Calculations on Mn in place of Ti paired with a vacancy of O at the head-to-tail 90° domain wall on (101) in tetragonal PbTiO3 (charge 0, defect at (0.5, 0.5, 0.5) and (0.5, 0.5, 0) of the non-polar parent's cell, one defect per 89 Å² of wall) with LDA on r2SCAN+rVV10 geometries (remark: not checked against measurements) yield a defect–wall interaction energy, with attraction counted as positive of 0.286 eV and an abs(ΔE) between the two domains of 0.073 eV.

With r2SCAN+rVV10, we obtain for the Ti-site Mg dopant–oxygen vacancy complex at the 180° (100) domain wall in tetragonal BaTiO3 (with a and b clamped to SrTiO3, charge 0, defect at (0.5, 0.5, 0.5) and (0.5, 0.5, 0) of the non-polar parent's cell, one defect per 65 Å² of wall) (remark: not checked against measurements; the defect partly reverses its neighbours) a defect–wall interaction energy, with attraction counted as positive of 0.022 eV and an abs(ΔE) between the two domains of 0.037 eV.

Calculations on Ta_Hf paired with N_O at the 180° ferroelectric domain wall on (100) in Pca2₁-HfO2 (with the tetragonal pattern reversed and the polar layers in register, charge 0, defect at (0, 0, 0) and (0.25, -0.25, 0.25) of the non-polar parent's cell, 3-fold O site, one defect per 51 Å² of wall) with r2SCAN on r2SCAN+rVV10 geometries (remark: not checked against measurements; the wall slides freely from some places) yield a defect–wall interaction energy, with attraction counted as positive of 0.109 eV.

With LDA on r2SCAN+rVV10 geometries, we obtain for Y_Hf at the 180° domain wall on (010) in polar orthorhombic HfO2 (space group Pca2_1) (with the tetragonal pattern kept and the polar layers in register, at -2% biaxial strain across the polar axis, charge -1, defect at (0, 0, 0) of the non-polar parent's cell, one defect per 52 Å² of wall) (remark: not checked against measurements; the wall is held partway through a step, so it depends on the defects' spacing; uncorrected for its images' field, which can attract the wall) a defect–wall interaction energy, with attraction counted as positive of 0.369 eV.

With PBEsol on r2SCAN+rVV10 geometries, we obtain for the Ti-site Mg dopant–oxygen vacancy complex at the 180° (100) domain wall in tetragonal PbTiO3 (with a and b clamped to SrTiO3, charge 0, defect at (0.5, 0.5, 0.5) and (0.5, 0.5, 0) of the non-polar parent's cell, one defect per 65 Å² of wall) (remark: not checked against measurements; the defect partly reverses its neighbours) a defect–wall interaction energy, with attraction counted as positive of 0.061 eV.

With r2SCAN+rVV10, we obtain for Hf on the Zn site at the 180° domain boundary on the (21-30) plane in wurtzite ZnO (an IDB* with a kink every 2½ cells, whose step moves those kinks, charge +2, one defect per 89 Å² of wall) (remark: not checked against measurements; uncorrected for its images' field, which can attract the wall) a defect–wall interaction energy, with attraction counted as positive of 0.301 eV and an abs(ΔE) between the two domains of 0.001 eV.

With r2SCAN+rVV10, we obtain for the O-site N dopant at a head-to-tail 90° domain wall on the (101) plane of tetragonal PbTiO3 (charge -1, defect at (0, 0.5, 0.5) of the non-polar parent's cell, one defect per 89 Å² of wall) (remark: not checked against measurements; the periodic cell distorts the wall's potential step; uncorrected for its images' field, which can attract the wall) a defect–wall interaction energy, with attraction counted as positive of 0.120 eV and an abs(ΔE) between the two domains of 0.045 eV.